DFT results

crystal, symmetry, case, theory, remark, result, experiment
BaTiO3 perovskite, -, "(001) film clamped to the lattice of SrVO3, space group P4mm, pseudocubic axes a ≤ b, single domain at 0 K and fixed strain", DFT (PBEsol), "the same calculation in r2SCAN+rVV10 missed its lab check; the cell is polar, so this may be a frozen ferroelectric's response", mean static permittivity 38.4; static permittivity normal to the film 17.9; static permittivity along a 48.7; static permittivity along b 48.7; static permittivity along c 17.9, -
clean (0001) surface of ruthenium, -, "C atom (bonded to 2 H, N and C) of intact adsorbed BuNH2, coverage 0.99 × 10¹⁴ cm⁻²", r2SCAN ΔSCF on r2SCAN+rVV10 geometries, not checked against measurements, "core-level C 1s binding-energy shift (relative to C bonded to 2 H, N and C in gaseous BuNH2, after adding the adsorbate-free surface's work function) -0.29 eV; initial-state part of the C 1s shift (relative to C bonded to 2 H, N and C in gaseous BuNH2, after adding the adsorbate-free surface's work function) 1.99 eV; final-state (screening) part of the C 1s shift (relative to C bonded to 2 H, N and C in gaseous BuNH2, after adding the adsorbate-free surface's work function) -2.28 eV", -
CH3CH2NHCH3 adsorbed on Rh(111), -, -, rev-vdW-DF2, this method missed its lab check on binding energies, harmonic free energy of adsorption at 10 Pa (200 °C) -0.10 eV; harmonic free energy of adsorption at 10 Pa (300 °C) 0.16 eV; harmonic free energy of adsorption at 10 Pa (400 °C) 0.42 eV, -
amorphous SiO2 surface with an OH density of 4.1 nm⁻², -, "reaction O-[C3H9Si]* + MoCp2H2 → O-MoH(C5H5)2* + [C3H9Si]H (MoCp2H2 = bis(cyclopentadienyl)dihydridomolybdenum) at a full inhibitor layer of (dimethylamino)trimethylsilane (bound by SiMe3(NMe2) + H* → SiC3H9* + C2H7N; 2.8 per nm²), less one molecule per cell,, lateral cell area: 1.45 nm²", ωB97M-V//r2SCAN+rVV10, not checked against measurements; one patch of a glass that a learned potential made; the slab has a lower form, reaction energy (from the separated reactants to the adsorbed products) 0.67 eV; reaction energy (from the separated reactants to the separated products) 1.39 eV, -
V_Si near the interface of Si0.5Ge0.5 grown pseudomorphically on Si(001), -, "0.7 Å into the Si from interface 1, at a site bonded to 1 Ge + 3 Si, Fermi level at the VBM of Si0.5Ge0.5, against Si", r2SCAN meta-GGA, one site in one model; the defect moves or rebonds away from this site; not checked against measurements, formation energy (charge -1) 3.20 eV; formation energy (charge -2) 3.52 eV, -
dissociation of adsorbed cyclo[C(CH3)CH2CH2CH2CH2] into cyclo[C(CH3)CH2CH2CH2CH]* and H* on Pt(111), -, -, harmonic transition-state theory on RPBE//rev-vdW-DF2, -, "log10 of the forward rate constant in s⁻¹ (200 °C) 7.2; log10 of the forward rate constant in s⁻¹ (300 °C) 8.2; log10 of the forward rate constant in s⁻¹ (400 °C) 9.0; log10 of the backward rate constant in s⁻¹ (300 °C, per site at unit coverages) 5.0", -
Zn/Zr co-substituted wurtzite AlN with cation-site fractions of 4.17% Zn and 4.17% Zr, -, "zero pressure, one Al44Zn2Zr2N48 SQS, single-domain state", DFT (PBEsol), not checked against measurements, "piezoelectric constant e33 1.73 C/m²; piezoelectric constant e31 -0.65 C/m²; piezoelectric constant e15 -0.35 C/m²; piezoelectric constant e31,f of a clamped film -1.26 C/m²", -
AlB2-type HfB2, P6/mmm, -, RPBE//rev-vdW-DF2, not checked against measurements, energy of formation -1.0 eV/atom, formation enthalpy -1.16 eV/atom (298 K)
trigonal Te, P3121, interstitial Ta, r2SCAN+rVV10, the spin is unsure; a lower state may be missing, "local moment on the Ta atom (charge 0, in its PAW sphere) 0.29 μB", -
amorphous ternary oxide containing indium and zinc in a mole ratio of 1 to 2, -, "O atom (bonded to 2 In and 2 Zn; 3.63 Å from the defect) at an O vacancy holding two H (charge +2; as one H on metal and a hydroxyl; the missing O was bonded to 2 In and 2 Zn; nearest metals Zn at 1.9 Å, In at 2.0 Å, In at 2.3 Å, Zn at 3.0 Å and Zn at 3.5 Å)", r2SCAN meta-GGA, such values missed their lab check; a learned potential made the glass, quadrupole coupling C_Q of ¹⁷O 2.50 MHz; field-gradient asymmetry η 0.86, -
rutile SnO2, "P42/mnm, No. 136", "P at the Sn position (PSn), charge state +1, free-carrier scattering neglected, defect concentration 1 × 10²⁰ cm⁻³, T = 300 K, RTA", r2SCAN + T-matrix and Boltzmann transport, this method missed its lab check on dopants that give free carriers; the defect's scattering is probably a little low, phonon frequency (below which 50% of the heat is carried) 2.6 THz; phonon mean free path (below which 50% of the heat is carried) 93 nm, -
the product complex of the gas-phase protolysis IrCp(CO)2 + CH3OH → Ir(CH3O)(CO)2 + CpH, -, singlet, ωB97X-D3(BJ), -, H-C distance (bond that the reaction forms) 1.10 Å; H-C Mayer bond order (bond that the reaction forms) 0.92, -
Ir(211) with adsorbed CCHCHCCCHCC, -, -, r2SCAN+rVV10//rev-vdW-DF2, the same calculation in rev-vdW-DF2 missed its lab check, formation energy (against CH4(g) and H2(g)) 9.71 eV, -
H-passivated Si(110) (one H per top Si atom) in which 7.2 H/nm² have been swapped for F, -, "reaction H(surface) + HF(g) → F(surface) + H2(g), lateral cell area of 1.25 nm²", r2SCAN+rVV10, this method missed its lab check on metals, mean reaction energy (from zero up to this coverage) -0.98 eV; mean reaction energy (from 4.8 per nm² up to this coverage) -0.92 eV, -
the gas-phase dissociative electron attachment e⁻ + CH2OMe → CH3OCH⁻ + H, -, parent molecule: methoxymethyl radical, B2GP-PLYP-D3(BJ)//ωB97X-D3(BJ), not checked against measurements, thermochemical threshold energy at 0 K 3.77 eV, -
SiO2 on Si(001) under 1.5% biaxial tension, -, Si atom (bonded to 1 H at 1.68 Å and 4 Si at 2.35 to 2.51 Å; bonded to the added H; 7.8 Å into the Si from the interface) at interstitial H (charge -1; 8.8 Å into the Si from the interface) in a stack, PBEsol ΔSCF on HSE06 geometries, atoms' shifts narrowly missed their lab check; one small model of the interface; the frozen core made Si's shifts 12% too large in test molecules, core-level Si 2p binding-energy shift (relative to the mean line inside the Si without the defect) -0.43 eV; initial-state part of the Si 2p shift (relative to the mean line inside the Si without the defect) -0.45 eV; final-state (screening) part of the Si 2p shift (relative to the mean line inside the Si without the defect) 0.02 eV, -
interstitial N at the coincidence interface of tetragonal MoSi2(110) with β-Si3N4(0001), -, "one solute atom per 0.53 nm², matched at 3:1 surface cells, rotated by 29.9°, Si3N4 strained by 3.1% and 2.8%", r2SCAN meta-GGA, "not checked against measurements; an idealized interface, with no sites tried inside the Si3N4; the fracture surfaces are metastable", free-surface segregation energy from an interstitial site in bulk MoSi2 (negative if bound) (solute on the MoSi2 fracture surface) -4.47 eV, -
OH⁻-induced Si–H bond rupture in Si(SiH3)F2-H (a molecular model of silicon) in aqueous media, -, "associative pathway, 3 additional explicit waters, etchant concentration 1 mol/L", r2SCAN-D4/SMD//B3LYP-D4, "this method missed its lab check; no saddle was found, so a constrained structure stands in for it; in ωB97M-V/SMD it lies below a neighboring minimum, so is no barrier from that side", "Gibbs energy of the first transition state relative to the separated reactants (Si-O forms and H transfer, 25 °C) 31.9 kJ/mol", -
pristine (100) surface of TiN, -, "reaction Mo(MeCp)(CO)2(NO) → O* + C8H7MoNO2* (Mo(MeCp)(CO)2(NO) = dicarbonyl(methylcyclopentadienyl)(nitrosyl)molybdenum), lateral cell area: 1.16 nm²", r2SCAN+rVV10, this method missed its lab check on barriers, activation barrier (from the adsorbed state) 0.44 eV; transition-state energy (relative to the separated reactants) -2.51 eV, -
"dissociative electron ionisation of an isolated CH3CCl3 molecule into CH3CCl2⁺, atomic chlorine and 2 outgoing electrons", -, "parent molecule: 1,1,1-trichloroethane", PBE0-D3(BJ)//ωB97X-D3(BJ), -, thermochemical threshold energy at 0 K 10.68 eV, -
gaseous TiF⁺, -, "triplet, cation of: titanium monofluoride", ωB97X-D3(BJ), -, Ti-F distance 1.749 Å, -
amorphous Al2O3 surface with an OH density of 7.2 nm⁻², -, "reaction [C4H9O3P]H* + MoCl5 → [C4H9O3P]MoCl4* + HCl at a full inhibitor layer of butylphosphonic acid (bound by BuPO3H2 + OH* → PC4H10O3* + H2O; 5.4 per nm²), lateral cell area: 1.11 nm²", optB88-vdW//r2SCAN+rVV10, "not checked against measurements; from a constrained structure, not a true saddle; one patch of a glass that a learned potential made; the reference layer relaxed to a lower form; the slab has a lower form; the true top may be higher", transition-state energy (relative to the separated reactants) 0.90 eV; activation barrier (from the adsorbed state) 1.59 eV, -
"vacancy-compensated Sc-doped Hf0.5Zr0.5O2 (monoclinic, P21/c) with 6.25% Sc on cation sites and 1.56% vacancies on O sites", -, "Hf15Zr15Sc2O63 SQS supercell, one configuration, matched to the polar phase's (111) plane at -2% biaxial strain, own lowest-energy orientation", r2SCAN+rVV10, the monoclinic phase is strongly distorted, mean Bader charge of Sc 2.12 e; mean Bader charge of Hf 2.72 e; mean Bader charge of Zr 2.69 e; mean Bader charge of O -1.35 e, -
gaseous tantalum pentafluoride (TaF5), -, "F atom (bonded to Ta; F-Ta 1.88 Å; one of 2 alike), molecule in isolation", r2SCAN on r2SCAN+rVV10 geometries, -, "Bader charge of F (ground state) -0.64 e; Bader charge of F (with the core hole, counting its charge) 0.07 e", -